First-principles data

Crystal	Case	Method	Remark	Result
gaseous CoCp(PH3)⁺	quartet, cation of: (cyclopentadienyl)(phosphine)cobalt	ωB97X-D3(BJ)	-	min. Co-C distance (centre to ligand) 2.125 angstrom; maximum centre-to-ligand Co–C distance 2.246 angstrom; d(Co–P) 2.337 angstrom; θ(Cp-Co-P) 143 degrees
gaseous CoCp⁻	quartet, anion of: (cyclopentadienyl)cobalt	ωB97X-D3(BJ)	a structure keeps a stray imaginary mode	min. Co-C distance (centre to ligand) 2.199 angstrom; maximum centre-to-ligand Co–C distance 2.205 angstrom
gaseous Co(allyl)(CO)3	name: (allyl)tricarbonylcobalt	ωB97X-D3(BJ)	-	min. Co-C distance (centre to ligand) 1.784 angstrom; maximum centre-to-ligand Co–C distance 2.065 angstrom; min ∠C-Co-C 97 degrees; largest C–Co–C bond angle 107 degrees; smallest C-Co-allyl angle 109 degrees; largest C-Co-allyl angle 118 degrees
gaseous Co(MeCp)2	-	PBE0-D3(BJ)	a ground state's spin is unsure	shortest Co-C bond in the coordination sphere of the central atom 2.079 angstrom; maximum Co-C distance between the central atom and its ligands 2.129 angstrom; IAO partial charge of the central Co atom 0.92 e; central-atom Co charge from Bader charge analysis 0.74 e